Simulation summary

At the GGA-PBEsol level, the Fe4Co3(001) surface in I4/mmm (9.8 Å film) shows an electronic density of states near the Fermi level (within about 0.2 eV) of 1.101 states/eV per atom, a DOS spin polarization near EF of -72.58 % and a highest spin moment of any atom of 2.953 μ_B.

At the LDA level, the CoCu2Al4(100) surface in C2/m (12.5 Å film) shows an electronic density of states near the Fermi level (within about 0.2 eV) of 0.527 states/eV per atom.

At the HSE level, Y3PtAl3Ge2 in P-62m shows an electronic density of states near the Fermi level (within about 0.2 eV) of 0.355 states/eV per atom.

At the HSE level, a (001)-oriented slab of BaMgAg (about 9 Å thick (on the ordered crystal's own axes), with Sr for the outermost Ba) (remark: doubtful) shows an electronic density of states near the Fermi level (within about 0.2 eV) of 0.540 states/eV per atom.

According to GGA-PBEsol, the Ni4Zn3Ge(100) surface in I4/mmm (9.6 Å film) has an electronic density of states near the Fermi level (within about 0.2 eV) of 0.538 states/eV per atom.

At the LDA level, the Y4AgZn(110) surface in P4/mmm (10.0 Å film) shows an electronic density of states near the Fermi level (within about 0.2 eV) of 1.375 states/eV per atom.

At the GGA-PBEsol level, the (110) surface of Ca4Au5In in P4/mmm (10.1 Å film) (remark: doubtful) shows an electronic density of states near the Fermi level (within about 0.2 eV) of 0.643 states/eV per atom.

According to rMS-RPBEl, the Ta2Ru3(110) surface in I4/mmm (6.7 Å film) has an electronic density of states near the Fermi level (within about 0.2 eV) of 1.150 states/eV per atom.

According to r²SCAN, the cobalt monosilicide(100) surface in Pnma (5.3 Å film) has an electronic density of states near the Fermi level (within about 0.2 eV) of 0.459 states/eV per atom, a DOS spin polarization near EF of -30.99 % and a highest spin moment of any atom of 1.278 μ_B.

According to MS-PBEl, the Ba2O(100) surface in P4/nmm (10.1 Å film) (remark: doubtful) has an electronic density of states near the Fermi level (within about 0.2 eV) of 0.796 states/eV per atom.

According to mBEEF, HfTiTaPd in P4mm has an electronic density of states near the Fermi level (within about 0.2 eV) of 0.881 states/eV per atom and an average electron speed at the Fermi level of 3.939 10⁵ m/s.

According to rVV10, the FeW3(110) surface in Fm-3m (6.5 Å film) has an electronic density of states near the Fermi level (within about 0.2 eV) of 1.016 states/eV per atom, a DOS spin polarization near EF of -0.82 % and a highest spin moment of any atom of 1.876 μ_B.

At the HSE level, the (10-10) surface of FeCo5 in P-62m (7.4 Å film) (remark: doubtful: the cells may be in different spin or electronic states, so their differences needn't come from the stated change) shows an electronic density of states near the Fermi level (within about 0.2 eV) of 0.322 states/eV per atom, a DOS spin polarization near EF of -11.55 % and a highest spin moment of any atom of 3.146 μ_B.

According to HSE, the ScNi2Sb(10-10) surface in P63/mmc (7.2 Å film) has an electronic density of states near the Fermi level (within about 0.2 eV) of 0.380 states/eV per atom.

According to BEEF-vdW, the AgAuPdSn(110) surface in F-43m (9.2 Å film) (remark: doubtful) has an electronic density of states near the Fermi level (within about 0.2 eV) of 0.325 states/eV per atom.

At the GGA-PBEsol level, a (110)-oriented slab of BeSnSb2 (about 11 Å thick (on the ordered crystal's own axes), with Bi for the outermost Sb) shows an electronic density of states near the Fermi level (within about 0.2 eV) of 0.093 states/eV per atom.

According to HSE, a (110)-oriented slab of Ti3Sn (about 10 Å thick) has an electronic density of states near the Fermi level (within about 0.2 eV) of 0.609 states/eV per atom.

According to GGA-PBEsol, the Ca6Mg2O(111) surface in Fm-3m (17.5 Å film) has an electronic density of states near the Fermi level (within about 0.2 eV) of 0.949 states/eV per atom.

At the HSE level, the NbCoP(10-10) surface in P-62m (15.6 Å film) shows an electronic density of states near the Fermi level (within about 0.2 eV) of 0.605 states/eV per atom.

According to GAM, the Zr2TiSi2(100) surface in P4/mbm (6.8 Å film) has an electronic density of states near the Fermi level (within about 0.2 eV) of 1.293 states/eV per atom.

At the BEEF-vdW level, Ti2Sn in I4/mmm shows an electronic density of states near the Fermi level (within about 0.2 eV) of 1.165 states/eV per atom and an average electron speed at the Fermi level of 1.808 10⁵ m/s.

According to HSE, the ThCr2Si2-type TbFe2Ge2(100) surface in I4/mmm (4.0 Å film) has an electronic density of states near the Fermi level (within about 0.2 eV) of 0.307 states/eV per atom, a DOS spin polarization near EF of 81.20 % and a highest spin moment of any atom of 5.907 μ_B.

According to LDA, the Ti2Co3Ge(10-10) surface in P63/mmc (8.3 Å film) has an electronic density of states near the Fermi level (within about 0.2 eV) of 1.235 states/eV per atom.

At the r²SCAN level, Mg3RhCu2 in P4/mmm shows an electronic density of states near the Fermi level (within about 0.2 eV) of 0.316 states/eV per atom.

At the r²SCAN level, the HfTi3Ga2(110) surface in Pmc21 (9.5 Å film) shows an electronic density of states near the Fermi level (within about 0.2 eV) of 1.074 states/eV per atom.

According to GGA-PBEsol, the (10-10) surface of Zr2V3Pt in P63/mmc (8.8 Å film) has an electronic density of states near the Fermi level (within about 0.2 eV) of 1.391 states/eV per atom.

According to r²SCAN, MgPtIn in F-43m has an electronic density of states near the Fermi level (within about 0.2 eV) of 0.429 states/eV per atom and an average electron speed at the Fermi level of 9.280 10⁵ m/s.

According to r²SCAN+D3(BJ), the Hf2NbVN4(010) surface in Cm (4.7 Å film) has an electronic density of states near the Fermi level (within about 0.2 eV) of 0.486 states/eV per atom.

At the HSE level, W3GeSi5 in I4mm shows an electronic density of states near the Fermi level (within about 0.2 eV) of 0.057 states/eV per atom.

According to HSE, a 2D sheet of MnSbTe in P3m1 (2 layers) has an electronic density of states near the Fermi level (within about 0.2 eV) of 0.354 states/eV per atom, a DOS spin polarization near EF of -7.03 % and a highest spin moment of any atom of 3.910 μ_B.

According to r²SCAN, a (110)-oriented slab of YAuAgIn (about 10 Å thick, with Cu for the outermost Ag) has an electronic density of states near the Fermi level (within about 0.2 eV) of 0.449 states/eV per atom.

At the vdW-DF level, the ThCr2Si2-type BaRu2As2(101) surface in I4/mmm (7.8 Å film) shows an electronic density of states near the Fermi level (within about 0.2 eV) of 0.904 states/eV per atom.